| Compound | Case | Functional | Remark | Lattice constant a [Å] | Lattice constant c [Å] |
|---|---|---|---|---|---|
| (Zn, Hf) co-doped layered hexagonal AlN with 8.33% Zn and 8.33% Hf on the cation sites, layers held flat | εxx = εyy = +2% referred to the wurtzite phase's (0001) plane, one SQS realization, Al40Zn4Hf4N48 | DFT (PBEsol) | not checked against measurements | 3.232 | 4.414 |
| (Be, Sn) co-doped layered hexagonal AlN with 25% Be and 25% Sn on the cation sites, layers held flat | stress-free, Al24Be12Sn12N48 SQS supercell, one configuration | r2SCAN meta-GGA | not checked against measurements | 3.264 | 4.617 |